Calculations on the gas-phase dissociative electron attachment e⁻ + HfS2 → HfS + S⁻ with PBE0-D3(BJ)//ωB97X-D3(BJ) (remark: not checked against measurements) yield a thermochemical threshold energy at 0 K of 2.66 eV.
Calculations on the sublimation Zn3(C6H12NO)3(Me)3(s) → Zn3(C6H12NO)3(Me)3(g) (C6H12NO has SMILES CC([O-])=NC(C)(C)C) (molecular crystal, SG P-1, 2 f.u./primitive cell) with r²SCAN+rVV10//rev-vdW-DF2 (remark: the same calculation in rev-vdW-DF2 missed its lab check on differences between like compounds) yield a static sublimation energy (no vibrations) of 163.6 kJ/mol and a sublimation enthalpy at 298 K (estimated as the static energy minus 2RT) of 158.7 kJ/mol.